Simulation summary

crystal & symmetry & system & theory & work function [eV] \\
\hline
TbZn₃ & Pnma, #62 & (100)-oriented surface, terminated by Zn over Zn & r²SCAN & 3.99 \\
Y3SiS2 & Immm & (011) surface, ending in Y over Si & r²SCAN & 2.84 \\